First-principles data

TiBi<sub>2</sub>TeO<sub>8</sub> (P-1) was studied in QSGW, where its QSGW direct band gap equals 4.72 eV.
Within DFT (r2SCAN), Sc5Hf2Ta3Os10 (R-3m) is found to have a V/N of 16.3 Å^3/atom.
Within DFT (r2SCAN), the (201) surface of YPtGe (yttrium platinum germanide) (Pnma) is found to have a vacuum work function of 3.56 eV.
Within the study of a defect (r2SCAN, against HSE06's band edges, with one trapped carrier's self-interaction removed), Mg substituting for Sc in YSc<sub>3</sub>O<sub>6</sub> (yttrium scandium oxide) (Ia-3) is found to have a dopant formation energy at mid-gap of 0.05 eV.
The (213) surface of LiPa3O8 (I4/mmm) was studied in DFT (r2SCAN), where its E<sub>surf</sub> equals 0.94 J/m².
Within DFT (r2SCAN), V<sub>4</sub>Zr<sub>4</sub>Ge<sub>3</sub>Si (Cmcm) is found to have a compression modulus of 135 GPa.
Bi<sub>3</sub>Ba<sub>8</sub>SbSe<sub>2</sub> (C2) was studied in DFT (r2SCAN), where its magnetization M equals 0.00 Bohr magnetons per atom.
GeW<sub>18</sub>S<sub>35</sub> (P3m1) was studied in vdW-DF3-opt2, where its V/N equals 17.8 Å^3/atom.